DFT results

r2SCAN with semicore states predicts that an In atom (bonded to 6 O at 2.10 to 2.25 Å) in a-In–Ga–Zn–O with cation ratio In:Ga:Zn = 3:1:2 (defect-free, quenched sample 1) (remark: such values missed their lab check, which had only other elements; a learned potential made the glass; the sign means little, as η is near 1) has a C_Q (e²qQ/h) of ¹¹⁵In of -175 MHz. HSE06 on r2SCAN geometries predicts that an In atom (bonded to 5 O; 1.82 Å from the defect) at an O vacancy (charge 0; the missing O was bonded to 3 In; nearest metals In at 1.7 Å, In at 1.8 Å, In at 2.1 Å, Zn at 3.1 Å and In at 3.2 Å) in InGaZnO4 in the amorphous phase (remark: such values missed their lab check, which had only other elements; a learned potential made the glass) has a C_Q (e²qQ/h) of ¹¹⁵In of -142 MHz. r2SCAN predicts that an In atom (bonded to 5 O; 2.67 Å from the defect) at an O vacancy holding one H (charge +1; as H on metal; the missing O was bonded to 3 In and 1 Ga; nearest metals Ga at 1.7 Å, In at 2.3 Å, In at 2.6 Å, In at 2.7 Å and In at 3.3 Å) in amorphous In-Ga-Zn oxide (In:Ga:Zn = 3:1:1) (remark: such values missed their lab check, which had only other elements; a learned potential made the glass) has a C_Q (e²qQ/h) of ¹¹⁵In of -406 MHz and a quadrupolar asymmetry of 0.63. LAK on r2SCAN geometries gives an In atom (bonded to 6 O at 2.06 to 2.25 Å) in a-In–Ga–Zn–O with cation ratio In:Ga:Zn = 2:1:1 (defect-free, quenched sample 6) (remark: such values missed their lab check, which had only other elements; a learned potential made the glass) a C_Q (e²qQ/h) of ¹¹⁵In of -259 MHz. r2SCAN gives an In atom (bonded to 6 O; 2.60 Å from the defect) at interstitial H (charge +1; as a hydroxyl; nearest metals In at 2.6 Å, Zn at 2.6 Å, In at 2.7 Å, In at 2.8 Å and Ga at 3.2 Å) in a-In–Ga–Zn–O with cation ratio In:Ga:Zn = 4:1:1 (remark: such values missed their lab check, which had only other elements; a learned potential made the glass) a C_Q (e²qQ/h) of ¹¹⁵In of -135 MHz and a quadrupolar asymmetry of 0.31. HSE06 on r2SCAN geometries gives an In atom (bonded to 5 O at 2.03 to 2.21 Å) in amorphous indium-gallium oxide (1:1 In:Ga) (defect-free, quenched sample 1) (remark: such values missed their lab check, which had only other elements; a learned potential made the glass) a C_Q (e²qQ/h) of ¹¹⁵In of 276 MHz. HSE06 on r2SCAN geometries predicts that an In atom (bonded to 6 O at 2.14 to 2.32 Å) in a-In–Ga–Zn–O with cation ratio In:Ga:Zn = 5:1:6 (defect-free, quenched sample 4) (remark: such values missed their lab check, which had only other elements; a learned potential made the glass) has a C_Q (e²qQ/h) of ¹¹⁵In of -182 MHz. LAK on r2SCAN geometries predicts that an In atom (with a share of the trapped electrons; neighbours O at 2.08, 2.20, 2.34 and 2.37 Å; nearest metal In at 2.94 Å; 1.63 Å from the defect) at an O vacancy (charge 0; the missing O was bonded to 3 In; nearest metals In at 1.6 Å, In at 2.0 Å, In at 2.2 Å, Ga at 3.0 Å and Zn at 3.2 Å) in a-In–Ga–Zn–O with cation ratio In:Ga:Zn = 4:2:3 (remark: such values missed their lab check, which had only other elements; a learned potential made the glass) has a C_Q (e²qQ/h) of ¹¹⁵In of -253 MHz and a quadrupolar asymmetry of 0.46. r2SCAN gives an In atom (bonded to 7 O at 2.13 to 2.63 Å) in a-In–Ga–Zn–O with cation ratio In:Ga:Zn = 10:1:1 (defect-free, quenched sample 4) (remark: such values missed their lab check, which had only other elements; a learned potential made the glass) a C_Q (e²qQ/h) of ¹¹⁵In of 171 MHz and a quadrupolar asymmetry of 0.54. LAK on r2SCAN geometries predicts that an In atom (bonded to 5 O; to 6 O without the defect; 2.69 Å from the defect) at an O vacancy (charge 0; the missing O was bonded to 2 In and 2 Zn; nearest metals In at 1.4 Å, Zn at 2.1 Å, In at 2.7 Å, Zn at 3.2 Å and Zn at 3.3 Å) in amorphous indium-zinc oxide (1:3 In:Zn) (remark: such values missed their lab check, which had only other elements; a learned potential made the glass; includes a lasting rearrangement of the glass) has a C_Q (e²qQ/h) of ¹¹⁵In of -161 MHz. HSE06 on r2SCAN geometries gives an In atom (bonded to 6 O; to 5 O without the defect; 3.90 Å from the defect) at an O vacancy (charge 0; the missing O was bonded to 3 In; nearest metals In at 1.7 Å, In at 2.0 Å, In at 2.1 Å, In at 3.7 Å and In at 3.7 Å) in amorphous indium-gallium oxide (3:1 In:Ga) (remark: such values missed their lab check, which had only other elements; a learned potential made the glass; the structure isn't a minimum in HSE06; it may ionize in a larger cell) a C_Q (e²qQ/h) of ¹¹⁵In of -446 MHz.